DFT results

Ga3AsSb2 in P3m1, neutral Ga-on-Sb antisite (site 1 of 2), 24-atom cell, from the pure elements by DFT-PBE -> energy of formation 0.94 eV
aluminium chloride (AlCl3), neutral vacant Al site in a sheet, 32-atom cell, Al-rich growth conditions by DFT (r2SCAN) -> energy of formation 8.92 eV
GeSi$_{11}$ in P3m1, no. 156, neutral V$_{Ge}$ defect, Si-rich case, periodic cell with 48 atoms by DFT (LDA) -> energy of formation 3.42 eV
Ga2AlSb3 in P3m1, neutral Ga vacancy (site 1 of 2), 24-atom cell, from the pure elements by DFT-PBE (remark: doubtful) -> energy of formation 1.97 eV
hexagonal tungsten disilicide, neutral O$_{i}$ defect, W-rich case, periodic cell with 27 atoms by DFT-PBEsol -> energy of formation 1.18 eV
GaInS$_2$ in R3m, no. 160, neutral V$_{S}$ defect (next to 3 Ga), 28-atom supercell, elemental reference states by DFT (LDA) (remark: doubtful: it includes the strain energy of another functional's geometry) -> energy of formation 3.60 eV
gamma-lithium aluminate, neutral V$_{Al}$ defect, 32-atom supercell, elemental reference states by MACE-MPA-0 (machine-learned potential) -> energy of formation 12.96 eV
Hf2TiVO8 in Pm, neutral Hf vacancy (site 2 of 2), 24-atom cell, from the pure elements by DFT-PBE -> energy of formation 12.61 eV
CNTi$_2$ in P4/mmm, no. 123, neutral V$_{Ti}$ defect (next to 4 C and 2 N), 32-atom supercell, elemental reference states by DFT (LDA) (remark: doubtful: it includes the strain energy of another functional's geometry) -> energy of formation 7.16 eV
L10 PdZn in P4/mmm, no. 123, neutral Zn$_{Pd}$ defect, Zn-rich case, periodic cell with 32 atoms by SCAN (remark: doubtful: it includes the strain energy of another functional's geometry) -> energy of formation 0.25 eV
C$_2$SiTa in P3m1, no. 156, neutral V$_{Si}$ defect, 36-atom supercell, elemental reference states by DFT-PBEsol -> energy of formation 3.70 eV
C$_2$CrTi in R$\bar{3}$m, no. 166, neutral V$_{Cr}$ defect, 28-atom supercell, elemental reference states by DFT-PBE (remark: doubtful: it includes the strain energy of another functional's geometry) -> energy of formation 4.54 eV
AlGaN$_2$ in Cm, no. 8, neutral V$_{Ga}$ defect (site 1 of 3), 36-atom supercell, elemental reference states by MACE-MPA-0 (machine-learned potential) -> energy of formation 6.40 eV
Ge$_2$Hf$_3$ in P4/mbm, no. 127, neutral V$_{Ge}$ defect, Ge-rich case, periodic cell with 40 atoms by DFT-PBEsol -> energy of formation 3.46 eV
GaIn$_3$SSe$_3$ in P3m1, no. 156, neutral Ga$_{S}$ defect, 32-atom supercell, elemental reference states by DFT (LDA) (remark: doubtful: it includes the strain energy of another functional's geometry) -> energy of formation 2.29 eV
Al$_3$Cu$_2$ in P$\bar{3}$m1, no. 164, neutral V$_{Cu}$ defect, Cu-rich case, periodic cell with 30 atoms by MACE-MPA-0 (machine-learned potential) -> energy of formation 0.68 eV